Computed values

Li4Se (space group I41/amd) by r2SCAN => magnetic moment 0.00 μ_B/atom
Pd3Be5 (space group P4/mmm) by r2SCAN => magnetic moment 0.00 μ_B/atom
NiNbTe5 (space group Cmcm) by r2SCAN+rVV10 => magnetic moment 0.00 μ_B/atom
BiSnNa2 (space group P4/mmm) by r2SCAN+rVV10 => magnetic moment 0.00 μ_B/atom
SrAg2ZrF8 (space group I422) by r2SCAN => magnetic moment 0.00 μ_B/atom
Na2Sb4O7 (space group C2/c) by r2SCAN => magnetic moment 0.00 μ_B/atom
Cu3NaSb5 (space group P6/mmm) by r2SCAN => magnetic moment 0.00 μ_B/atom
Cd4Mn2Ba3Sb6 (space group I4/mmm) by r2SCAN+rVV10 => magnetic moment 0.00 μ_B/atom